chalcopyrite silver indium sulfide in I-42d, temperature: 600, bands: hse06, carriers: electrons, doping: 19 by perturbation theory (r²SCAN) => ε∞ (AMSET input) 6.6
InMg2SbN4 in Pc, temperature: 900, bands: hse06, carriers: electrons, doping: 19 by perturbation theory (r²SCAN) => ε∞ (AMSET input) 5.4